DFT results

La2 O4 Zn1 (space group P4₂/ncm, tetragonal) by HSE -> ΔEf -2.88 eV/atom
monoclinic HfO₂ by r²SCANh -> ΔEf -3.83 eV/atom [experiment: formation enthalpy = -1144.7 kJ/mol (monoclinic, 298 K)]
O12 W1 Y6 (space group R3̄, rhombohedral) by r²SCAN -> ΔEf -3.63 eV/atom [experiment: formation enthalpy = -6694 kJ/mol, or -3.6515 eV/atom]
Zn4BeS5 (space group I-4m2) by r²SCAN -> ΔEf -1.01 eV/atom